Calculated properties

Within r2SCAN meta-GGA, the (10-10) facet of rhodium nickel telluride (RhNi₂Te₆) [P-31m] (d_slab = 11.6 Å) (remark: doubtful: the cells may differ in a second way, such as a distortion that only some of them made, so their differences needn't come from the stated change) is found to have a work function of 5.02 eV. The (001) facet of zirconium titanium germanide (ZrTiGe) [I4/mmm] (d_slab = 14.8 Å) was studied in HISS, where its theoretical band gap equals 0.00 eV. A neutral Hf-on-Zr antisite defect (Hf_{Zr}) in HfZrCTe [P-3m1] (cell size N_atoms = 32) was studied in DFT (PBEsol), where its density of states within about 0.4 eV of the Fermi level equals 0.253 states/eV per atom. The (001) surface of Ni2SeTe2 [P-1] (5.0 Å film) was studied in DFT (PBEsol), where its surface energy equals 0.33 J/m².